## padmaite (PdBiSe), (100) surface plane, top layer BiSe, then Pd
DFT (r2SCAN) results
Δz of surface Se (positive away from the slab center): -0.04 Å
Δz of surface Bi (positive away from the slab center): -0.04 Å

## Pb$_{2}$As$_{3}$O$_{6}$Br(102) [P2$_{1}$/m], top layer Pb, then O
DFT (r2SCAN) results
surface energy σ: 0.33 J/m^2

## TlLi$_{5}$O$_{4}$ [P4$_{2}$/nmc], F incorporated on the O sublattice, Wyckoff site 8g, x = 0.25, y = 0.13, z = 0.91
r2SCAN with HSE06 band edges results
remark: further charges may be stable
unpaired-spin count for q = +1: 0.00
unpaired-spin count for q = 0: 1

## BaMg(CO3)2 [R-3c], Al on Mg's site
r2SCAN with HSE06 band edges results
remark: further charges may be stable
ZPL for capture of a valence-band hole (initial charge state 0): 5.08 eV
Franck–Condon shift for hole capture at charge 0: 2.66 eV
avg. phonon energy (h⁺ capture at q = 0): 96 meV
classical nonradiative hole-trapping barrier (defect charge 0 before capture): 0.55 eV
PL band maximum ħω_max for radiative capture of a VBM hole in charge state 0: 2.42 eV
spectral width of the emission at T = 300 K (h⁺ capture, initial q = 0): 1.22 eV

## 4H-SiC, defect pair of Cl incorporated on the C sublattice and Ti incorporated on the Si sublattice
hybrid DFT (HSE06) results
transition level ε(+3/+2) measured from the VBM: 1.59 eV
transition level ε(+3/+2) measured down from the CBM: 1.55 eV
transition level ε(+2/+1) measured from the VBM: 2.22 eV
transition level ε(+2/+1) measured down from the CBM: 0.92 eV
transition level ε(+1/0) measured from the VBM: 2.67 eV
transition level ε(+1/0) measured down from the CBM: 0.47 eV

## W$_{5}$Ge$_{3}$ [I4/mcm], neutral W-site vacancy, 4b site (0, 0.5, 0.25), under W-rich conditions
DFT (r2SCAN) results
formation energy before geometry optimization: 0.71 eV
change in total magnetic moment: 0.0 μ_B

## CdTe [P6$_{4}$22], interstitial H atom, under the most favorable growth conditions for the defect
r2SCAN+rVV10 with HSE06 band edges results
energy of formation for net charge +1 with the electron chemical potential at the VBM: 0.99 eV
energy of formation for net charge 0 with the electron chemical potential at the VBM: 1.90 eV
energy of formation for net charge -1 with the electron chemical potential at the VBM: 2.99 eV

## ZnGaInO$_{4}$ [P2/m], defect pair of N incorporated on the O sublattice and W incorporated on the In sublattice, ordered alloy phase
hybrid DFT (HSE06) results
remark: N_O–W_In(+5) is lower with its parts further apart; the host may rearrange around N_O–W_In(+5); N_O–W_In(+5) may not be converged
transition level ε(+5/+2) measured from the VBM: 0.46 eV
transition level ε(+5/+2) measured down from the CBM: 2.52 eV

## Cu$_{4}$Bi$_{4}$S$_{9}$ [Pnma], self-trapped hole polaron
DFT (r2SCAN) results
remark: no self-trapped carrier was found
E$_{trap}$: 0.00 eV

## GdYBiO2 [I4/mmm], random alloy
DFT (r2SCAN) results
average Gd–O nearest-neighbor distance: 2.26 Å
average Y–O nearest-neighbor distance: 2.23 Å

## SnTiO$_{4}$ [I4$_{1}$md], Sb incorporated on the Sn sublattice
hybrid DFT (HSE06) results
transition level ε(+1/0) measured from the VBM: 3.08 eV
transition level ε(+1/0) measured down from the CBM: 0.35 eV

## Cd3ZnTe4 [P-43m], (110) surface, ending in Te over 2 Cd, from the bulk band edges
r2SCAN+rVV10 results
conduction band minimum below the vacuum level: 4.18 eV